Calculated properties

ZrSn3S8 (zirconium tin sulfide) (P3m1, trigonal) / vdW-DF-C09 (remark: doubtful: it includes the strain energy of another functional's geometry) / formation energy -0.90 eV/atom
NaCu3ZrSe2S2 (Cmm2, orthorhombic) / r2SCAN meta-GGA / formation energy -0.87 eV/atom
ordered KAlSe0.5S1.5 (P1, triclinic) / GGA-PBEsol / formation energy -1.24 eV/atom
CaAu2Zn2Ga2 intermetallic (R-3m, rhombohedral) / r2SCAN meta-GGA / formation energy -0.41 eV/atom